First-principles data

Formula & Symmetry & System & Method & Remark & Result \\
\hline
an O vacancy near the interface of amorphous Al2O3 on amorphous InGaZn4O7 & - & 1.0 Å into the amorphous InGaZn4O7 from interface 1 & r2SCAN & one site in one model; shallow levels aren't counted; a lower structure may be missing & stable charge state across the a-InGaZn₄O₇ band gap 2 e \\
amorphous Si₃N₄ with 4.3 NH₂ and 4.3 NH per 100 Å² of surface & - & Mo(CO)6 adsorbed on a full inhibitor layer of trichloro(propyl)silane (bound by Si(nPr)Cl3 + H* → SiC3H7Cl2* + HCl; 2.6 per nm²), supercell area 1.16 nm², p_gas = 10 Pa & transition-state theory on r2SCAN+rVV10 & not checked against measurements; one patch of a glass that a learned potential made; the slab has a lower form; with estimated vibrations & log10 of the equilibrium fractional coverage of the molecular (non-dissociated) precursor state at 250 °C, ignoring its reactions -7.6 \\
clean NiAl(110) & - & C atom (bonded to O and S, and to 2 Ni of the surface) of intact adsorbed COS, adsorbate coverage of 1.08 per nm² & r2SCAN+rVV10 & at best metastable, as a reacted form is lower & C-O bond distance 1.30 angstrom; C-S bond distance 1.78 angstrom; shortest C–Ni_surf bond distance 1.89 angstrom; length of the longest bond from carbon to surface nickel 2.30 angstrom; perpendicular height above the outermost heavy atom of the adsorbate-free substrate 1.3 angstrom \\
Mo self-diffusion along the metastable form of the coincidence interface of Mo(110) with two sheets of graphene & - & graphene strained by -0.1% and -2.6% to fit a 16:22 surface-cell match at 6.2° rotation & r2SCAN+rVV10 & the same calculation in r2SCAN missed its lab check; an idealized interface; the clean interface may be only metastable & sum of migration energy along [-111] and any defect formation energy 2.32 eV; sum of migration energy along [1-12] and any defect formation energy 2.32 eV \\
α-Al2O3 & R-3c & C on Al's site next to interstitial O, in its lowest form at each charge & HSE06 & not checked against measurements & change in charged-state formation energy at EF = VBM, q = -3, hydrostatic ΔV/V = -1.5% 547 meV; change in charged-state formation energy at EF = VBM, q = -3, hydrostatic ΔV/V = +1.5% -552 meV; change in defect formation energy at -2% biaxial strain in the (001) plane for charge state -3, with the Fermi level at the VBM 780 meV; change in defect formation energy at +2% biaxial strain in the (001) plane for charge state -3, with the Fermi level at the VBM -1566 meV; formation energy at -1% strain under [100] uniaxial stress relative to the unstrained crystal, charge state -3, energetically most favourable orientation, Fermi level at the valence band maximum 65 meV; formation energy at +1% strain under [100] uniaxial stress relative to the unstrained crystal, charge state -3, energetically most favourable orientation, Fermi level at the valence band maximum -322 meV \\
a single Ir adatom on one layer of pseudomorphic Ir on Cu(111) & - & - & transition-state theory on PBEsol & not checked against measurements; the adatom is partly embedded, or the surface buckles under it; the added element's arrangement is assumed; the prefactor is assumed, and may be tenfold off & k_hop per path along the easiest direction (T = 25 °C) 7100 s⁻¹; k_hop per path along the easiest direction (T = 100 °C) 560000 s⁻¹; k_hop per path along the easiest direction (T = 250 °C) 8.7e+07 s⁻¹; k_hop per path along the easiest direction (T = 400 °C) 1.5e+09 s⁻¹ \\
baddeleyite-type HfO₂ & - & Li_Hf defect, M_tot = 1 μ_B at q = -2, M_tot = 0 μ_B at q = -3 & HISS & one charge is never the lowest (negative U); such values missed their lab check & emission linewidth at 0 K for electron capture by the -2 charge state 0.60 eV \\
Si0.5Ge0.5(100)-(2×1), with one H on each dimer atom & - & etch step (*Ge)2(*GeH)SiH + H2O(g) → (*Ge)(*GeH)SiH(OH) + *GeH (H2O breaking the Si-Ge back bond), at the Si that starts bonded to H at 1.49, Ge at 2.38, Ge at 2.39 and Ge at 2.45 Å, whose 2.39 Å bond breaks, 1.22 nm² cell & RPBE//r2SCAN+rVV10 & r2SCAN+rVV10 missed its lab check on barriers; one random arrangement of the alloy & activation energy Ea with respect to the adsorbed reactant state 1.41 eV; TS energy relative to isolated reactants 1.53 eV; energy barrier for the reverse reaction 1.16 eV; effective activation energy Ea,eff (greatest rise from any state to any later state) 1.53 eV \\